Calculated properties

TbZn$_{3}$(100) surface (space group Pnma, No. 62) (top layer Zn, then TbZn) was studied in r²SCAN, where its work function φ equals 3.66 eV.
Within r2SCAN+U+rVV10, Br$_{9}$K$_{3}$Mo$_{2}$(10-10) surface (space group P6$_{3}$/m, No. 176) (top layer half a plane of KBr, then Br) is found to have an E$_{surf}$ of 0.16 J/m2.
Within r²SCAN, In$_{3}$Ir(100) surface (space group P4$_{2}$/mnm, No. 136) (top layer 2 In, then IrIn$_{2}$) is found to have a work function φ of 4.32 eV.
Within HSE, O$_{6}$RhSr$_{4}$(11-20) surface (space group R-3c, No. 167) (top layer 2 Sr, then 2 O, from the bulk band edges) is found to have a valence band maximum below the vacuum level of 3.78 eV.
Within HSE, a Schottky pair in NaF (rock-salt) is found to have a formation energy for well-separated, fully charged defects of 2.82 eV.
ZrNb2Te6 (space group C2/m) was studied in r2SCAN+rVV10, where its exfoliation energy E$_{exf}$ with the layer frozen at its bulk geometry equals 26.0 meV/Å², its bulk interlayer spacing equals 6.71 angstrom and its closest interlayer contact distance equals 3.62 angstrom.
Within r2SCAN with HSE06 band edges, a Si$_{Sb}$ center in O$_{6}$RhSbSr$_{2}$ (space group P2$_{1}$/c, No. 14) (under the most favorable growth conditions for the defect) is found to have a defect formation energy with E$_{F}$ halfway between the VBM and CBM of 2.92 eV.
Ba$_{2}$Bi$_{2}$OSr$_{2}$(001) surface (space group I4/mmm, No. 139) (top layer Ba, then Bi) was studied in r2SCAN+rVV10, where its E$_{surf}$ equals 0.40 J/m2.
Li on Cd's site in AgCd2AlO4 (space group I-42m) was studied in r2SCAN with HSE06 band edges (remark: further charges may be stable), where its ZPL of the conduction-band-to-defect transition (initial charge state 0) equals 0.50 eV, its relaxation energy for electron capture in charge state 0 equals 0.60 eV, its average phonon energy for electron capture in charge state 0 equals 50 meV, its lower-bound estimate of the Huang–Rhys parameter S for electron trapping in charge state 0 equals 11.9 and its classical nonradiative multiphonon (NMP) barrier for electron capture in charge state 0 equals 0.00 eV.
Within r2SCAN with HSE06 band edges, a F$_{O}$ center in beta-B$_{4}$CaO$_{7}$ (2a site at (0, 0.78, 0.6)) (remark: further charges may be stable) is found to have a transition level (+1/-1) above E$_{v}$ of 5.68 eV and a transition level (+1/-1) below E$_{c}$ of 2.91 eV.
BBaLaS$_{4}$(001) surface (space group P2$_{1}$/m, No. 11) (top layer Ba, then S) was studied in r²SCAN, where its E$_{surf}$ equals 0.45 J/m2.
BaFMnP(101) surface (space group P4/nmm, No. 129) (top layer P, then MnF, from the bulk band edges) was studied in r²SCAN, where its electron affinity equals 2.86 eV.
Within r²SCAN, ordered Ta$_{0.25}$Nb$_{0.75}$Ru (space group P4/mmm, No. 123) is found to have a D(E$_{F}$) with spin-orbit interaction of 0.87 per eV per atom and a cohesive energy with SOC of 6.66 eV/atom.
IrLa$_{6}$O$_{12}$(10-11) surface (space group R-3, No. 148) (top layer O, then LaO, from the bulk band edges) was studied in r²SCAN, where its electron affinity equals 3.89 eV.
o-B$_{12}$C$_{2}$Mg(101) surface (top layer MgC$_{2}$, then 4 B) was studied in r²SCAN, where its outward displacement of the outermost Mg atoms relative to the slab centre equals 1.08 angstrom and its outward displacement of the outermost C atoms relative to the slab centre equals -0.37 angstrom.
Mg vacancy in MgGa2SnAs4 (space group I-42m) was studied in r2SCAN+rVV10 with HSE06 band edges, where its double acceptor level (-1/-2) above E$_{v}$ equals 0.34 eV and its double acceptor level (-1/-2) below E$_{c}$ equals 0.83 eV.
A F$_{Te}$ center in Te (space group R-3, No. 148) (under the most favorable growth conditions for the defect) was studied in r2SCAN+rVV10 with HSE06 band edges, where its ΔE$_{f}$(q = +1) with the Fermi energy at the VBM equals 0.88 eV and its ΔE$_{f}$(q = -1) with the Fermi energy at the VBM equals 1.22 eV.
Within HSE, titanium interstitial migration in AsB (space group F-43m, No. 216) (zinc-blende, q = +1, unpaired electrons: 3) (remark: If the spin changes on the way, to 1 unpaired electrons, the barrier in r2SCAN could be as low as 2.75 eV; If the spin changes on the way, to 1 unpaired electrons, the barrier in HSE06 could be as low as 2.76 eV) is found to have a migration barrier for 3D percolation of 3.40 eV.
C$_{4}$GaTi$_{8}$ (space group I4/m, No. 87) was studied in r²SCAN, where its ΔE$_{f}$ equals -0.76 eV/atom.
Li on Mg's site in MgIn2SnAs4 (space group I-42m) (in the growth that favours it most) was studied in r2SCAN+rVV10 with HSE06 band edges, where its ΔE$_{f}$(q = 0) with the Fermi energy at the VBM equals 1.04 eV and its ΔE$_{f}$(q = -1) with the Fermi energy at the VBM equals 1.07 eV.
Si on Al's site in Ga2AlN3 (space group Imm2) (in the growth that favours it most) was studied in r2SCAN with HSE06 band edges, where its defect formation energy with E$_{F}$ halfway between the VBM and CBM equals -0.57 eV.
Within r2SCAN with HSE06 band edges, a La$_{Sr}$ center in SnSr$_{2}$ (space group Pnma, No. 62) (4c position, (x, y, z) = (0.15, 0.25, 0.57), growth chemical potentials minimizing the defect's E$_{form}$) is found to have a ΔE$_{f}$(q = +1) with the Fermi energy at the VBM of -0.37 eV and a ΔE$_{f}$(q = 0) with the Fermi energy at the VBM of 0.21 eV.
Within HSE, ordered Hf$_{0.875}$Zr$_{0.125}$O$_{2}$(001) surface (space group P1, No. 1) (top layer 2 O, then 2 O, 2 Hf, 2 Hf, 2 O, 2 O, 2 O, 2 O and 2 Hf, from the bulk band edges) is found to have a valence band maximum below the vacuum level of 8.67 eV.
BGa$_{7}$N$_{8}$ (space group Cm, No. 8) was studied in r²SCAN, where its energy above the convex hull equals 136 meV/atom, its E$_{coh}$ equals 4.63 eV/atom and its theoretical density equals 5.98 g/cm³.
Within r2SCAN+rVV10 with HSE06 band edges, a Mg$_{In}$ center in As$_{4}$CdIn$_{4}$Se (space group R3m, No. 160) (3a position (0, 0, 0.6), optimal growth conditions for forming this defect) is found to have a defect formation energy with E$_{F}$ halfway between the VBM and CBM of 0.64 eV.
Ag$_{2}$BS$_{4}$Sb(100) surface (space group Pmn2$_{1}$, No. 31) (top layer half a plane of Ag, then S, SbBS$_{2}$, S, 2 Ag and S) was studied in r²SCAN, where its E$_{surf}$ equals 0.49 J/m2.
Within r2SCAN+rVV10 with HSE06 band edges, a Te$_{Zn}$ center in ordered Mg$_{0.5}$Zn$_{0.5}$Te (space group P-4m2, No. 115) (remark: further charges may be stable) is found to have a ZPL position for hole capture by a center of charge -2 of 1.55 eV, a lattice relaxation energy for hole capture by the -2 charge state of 0.31 eV, an avg. phonon energy (h⁺ capture at q = -2) of 19 meV, a lower bound to the Huang-Rhys S factor for hole capture at a centre in charge state -2 of 16.8, a classical barrier ΔE$_{b}$ for non-radiative hole capture in the -2 charge state of 1.22 eV and a luminescence peak if a centre of charge -2 captures a hole radiatively of 1.24 eV.
GeK$_{4}$P$_{4}$S$_{12}$(001) surface (space group C2/c, No. 15) (top layer KS, then 2 S, from the bulk band edges) was studied in HSE, where its electron affinity equals 2.88 eV.
Within r²SCAN, the (10-1) surface of Ba8RhPtAu2 (space group P2/m) (ending in 2 Ba over 2 Ba and RhPtAu2) is found to have an E$_{surf}$ of 0.37 J/m2.
Within r2SCAN with HSE06 band edges, V on Hf's site in HfSnSi2O7 (space group C2) is found to have a number of unpaired electrons in the +1 charge state of 2, a number of unpaired electrons in the 0 charge state of 1, a number of unpaired electrons in the -1 charge state of 2 and a number of unpaired electrons in the -2 charge state of 3.
NW(111) surface (space group Pm-3m, No. 221) (top layer half a plane of N, then W) was studied in r²SCAN, where its mean in-plane tensile surface stress equals -2.8 N/m.
Au$_{2}$Ge$_{2}$Nd(001) surface (space group I4/mmm, No. 139) (top layer half a plane of Au, then Ge) was studied in r²SCAN, where its work function φ equals 4.51 eV.